* orthorhombic Ba$_2$PdO$_3$ [Immm], +3% biaxial strain in the (001) plane: r²SCAN mean biaxial stress (tension positive) 5.066 GPa